First-principles data

| Compound | Symmetry | System | Functional | Remark | Result | lab value |
|---|---|---|---|---|---|---|
| α-Al2O3 | - | substitutional N impurity at the O site, charge 0, spin 1/2, about C2 symmetry, nucleus: O with 4 Al at 1.85 to 1.97 Å, 2.86 Å from the atom with the most spin, mean of 2 alike | r²SCAN on HSE06 geometries | - | eQV_zz/h at the ¹⁷O nucleus 2.37 MHz; net spin within the atom's Voronoi cell 0.004 electrons | - |
| first intermediate in the aqueous cleavage of the Si-N bond of SiF3-N(SiH3)2 (a cluster model of silicon nitride) by water (helped by H2PO4⁻) | - | 3 further explicit waters, etchant at 1 mol/L, associative path; at this point: adduct | ωB97M-V/SMD//B3LYP-D4 | - | Wiberg bond order (WBO) of the silicon–nitrogen bond to the leaving group 0.75; intrinsic atomic orbital partial charge on the central silicon atom 1.95 e; partial charge on the leaving nitrogen from intrinsic atomic orbital analysis -1.33 e; Si–O Wiberg index for the newly created bond 0.62 | - |
| BPSG with an atomic ratio B:P:Si = 3:2:14 (modeled as Si28B6P4O75) | - | one H2 molecule, at one cell's lowest site, centred 3.09 Å from the nearest atom of the undisturbed glass, closest contact H to O 2.74 Å | r²SCAN on r²SCAN+rVV10 geometries | not checked against measurements; the glass is a bond-switching model | solution energy (relative to the free gas, negative if bound) -0.05 eV | - |
| Ta | Im-3m | (210) face, unreconstructed, vicinal to (110) | PBEsol | not checked against measurements | work function Φ 4.2 eV | Ta (Im-3m): work function = 4.19 eV (thermionic) |
| the reaction CH2CHC* → CHCHC* + H* on Si-terminated tetragonal MoSi2(112) | - | - | harmonic transition-state theory on RPBE//rev-vdW-DF2 | - | log10 k_fwd (s⁻¹) at 200 °C -1.2; log10 k_fwd (s⁻¹) at 300 °C 1.3; log10 k_fwd (s⁻¹) at 400 °C 3.1; log10 kb (s⁻¹ per site, unit coverages) at 300 °C 0.6 | - |
| m-HfO2 (010) slab in vacuum (P21/c, 7 cation layers) | - | bare | one-shot HSE06 on r²SCAN+rVV10 orbitals and geometries | not checked against measurements; the k-mesh can miss a band edge | electron affinity from the bulk CBM, averaged over both surfaces 3.25 eV | - |
| SiO2 on Si0.75Ge0.25(110) strained to Si | - | Si dangling bond (backed by three Si, a centre of the Pb family) with N in place of the Si near the interface, 0.8 Å into the Si0.75Ge0.25 from interface 2 | TASK | one site in one model; one charge is only metastable; the same calculation in HSE06 missed its lab check | 0/-2 trap level above the Si0.75Ge0.25 valence band edge 1.64 eV | - |
| Al3Sc | Pm-3m | Al-Sc divacancy | PBEsol | not checked against measurements | association energy (> 0 is attractive) for Al vacancy and Sc vacancy 0.01 eV | - |
| non-polar orthorhombic (Pbcn) HfO2 with Y on 6.25% of the cation sites, compensating vacancies on 1.56% of the O sites and uncompensated vacancies on 3.12% of the O sites | - | stress-free, one quasi-random Hf30Y2O61 cell | r²SCAN+rVV10 | an electronic state is unsure | effective coordination number (ECN) of Y 4.9; average bond length of Y 2.235 Å; effective coordination number (ECN) of Hf 5.6; average bond length of Hf 2.076 Å; effective coordination number (ECN) of O 2.9; average bond length of O 2.082 Å | - |
| ZrP | Fm-3m | - | PBEsol + Boltzmann transport | the same calculation in r2SCAN missed its lab check; the mean free path is too short for Boltzmann transport to be reliable | λ_mfp at 295 K, from ρλ/ρe-ph 4.12 nm; λe (current-weighted, T = 295 K) 4.29 nm | - |
| cyclo[CH2CH2CH2CH2CH2CH2CH2CH2] adsorbed on Ir(211) | - | - | detailed balance with unit sticking on rev-vdW-DF2 | this method missed its lab check on binding energies | log₁₀ of the desorption rate coefficient in s⁻¹ at 200 °C 6.3; log₁₀ of the desorption rate coefficient in s⁻¹ at 300 °C 8.1; log₁₀ of the desorption rate coefficient in s⁻¹ at 400 °C 9.3 | - |
| CoSi2 | Fm-3m | randomly placed Ge atoms on Si sites, 5.8 per 100 lattice sites, or 9% of the Si sites | PBEsol | - | calculated density 5.37 g/cm³; (V − V_perfect)/V_perfect at equal number of lattice sites (uncertainty ≥ 0.5 pp) 1.2 % | - |
| Rh | Fm-3m | in shear on (111) along [11-2], other stresses relaxed | r2SCAN | - | normal strain εn across the shear plane at γ = 17.5% 2.3 % | - |
| brookite TiO2 | - | - | optB88-vdW//rev-vdW-DF2 | not checked against measurements | heat of formation at 298 K from solid titanium and O2 gas at 1 bar, with harmonic phonons -3.296 eV/atom | - |
| reduced-density amorphous InGaZnO4 (ρ = 5.24 g cm⁻³) | - | Zn atom (bonded to 4 O at 1.96 to 2.12 Å), defect-free, quenched sample 6 | HSE06 on r²SCAN geometries | such values missed their lab check; a learned potential made the glass | electric quadrupole interaction constant C_Q(⁶⁷Zn) 10.9 MHz | - |
| WF6 adsorbed on freestanding graphene | - | coverage 0.77 per nm², intact | r²SCAN+rVV10 | - | slab deformation energy 0.00 eV; E_def(adsorbate) 0.01 eV; E_int between the deformed adsorbate and surface -0.35 eV; dispersion component of the adsorption energy from the nonlocal correlation functional -0.20 eV | - |
| Al | Fm-3m | 1/2[1-10](110) slip | LDA on r²SCAN geometries | not checked against measurements | unstable SFE with out-of-plane relaxation only 492 mJ/m² | - |
| polar orthorhombic (Pca21) ZrO2 with Sc on 6.25% of the cation sites and compensating vacancies on 1.56% of the O sites | - | (111) film at -2% biaxial strain, one quasi-random Zr30Sc2O63 cell, single domain, axis 1 the long one and 3 along the polarization as counted from fluorite | r2SCAN | not checked against measurements | elastic stiffness C44 82 GPa; elastic stiffness C55 85 GPa; elastic stiffness C66 119 GPa | - |
| breaking of the Si-N bond by OH⁻(aq) in SiN_x modeled as the cluster SiF3-NHSiH3 | - | 3 further explicit waters, etchant at 1 mol/L, associative path | ωB97M-V/SMD//B3LYP-D4 | this method missed its lab check | G(TS4) − G(separated reactants) for Si-N cleavage at 25 °C -42.7 kJ mol⁻¹; product-complex free energy at 25 °C, referenced to the free reactants -95.4 kJ mol⁻¹ | - |
| β-ZrF4(100) | - | ligand transfer F* + Si(CH3)3(NMe2) → NMe2* + SiF(CH3)3, which hands NMe2 to a top Zr atom (originally bonded to 6 F), 1.54 nm² cell | r²SCAN+rVV10 | this method missed its lab check on barriers; a lower path may exist | energy barrier from the adsorbed state 1.45 eV; relative energy of the transition state, with the separated reactants as zero -0.30 eV; transition-state energy relative to the adsorbed products 0.91 eV; overall barrier including desorption (largest rise from any state to a later one) 1.45 eV | - |
| WSi2 | I4/mmm | Mg interstitial migration | PBEsol on r²SCAN geometries | not checked against measurements | Em in the (001) plane 2.56 eV; upper bound on the 3D migration barrier 3.88 eV | - |
| α-quartz SiO2 | P3_221 | Cu interstitial defect, net spin 1 μB at charge 0 and 0 μB at charge -1, in a metastable form at charge 0 | HISS | one charge is never the lowest (negative U); this method missed its lab check | ε(0/−1) − Ev 4.57 eV; Ec − ε(0/−1) 4.41 eV | - |
| (111)-oriented BaF2 surface | - | reaction BaI* + F* → Ba vacancy + BaFI(g) at a top Ba atom (originally bonded to 7 F), 1.48 nm² cell | ωB97M-V//r²SCAN+rVV10 | not checked against measurements | desorption energy (E_des) of the etch product 6.12 eV | - |
| asymmetric 51.7° grain boundary (6 -8 5)/(2 0 -1) (Σ25) in fcc Cu | - | - | r2SCAN | not checked against measurements | GBE 0.92 J/m2 | - |